Q: What does HSE06 on r²SCAN geometries give for an O atom (bonded to 2 Ga and 1 Zn; 2.57 Å from the defect) at an O vacancy holding two H (charge +2; as one H on metal and a hydroxyl; the missing O was bonded to 1 Ga and 2 Zn; nearest metals Ga at 2.1 Å, Zn at 2.2 Å, Zn at 2.5 Å, Zn at 3.3 Å and Ga at 3.9 Å) in low-density a-InGaZnO$_{4}$ model with ρ = 5.53 g·cm⁻³ (remark: such values missed their lab check; a learned potential made the glass)?
A: The quadrupole coupling C_Q of ¹⁷O is 5.61 MHz.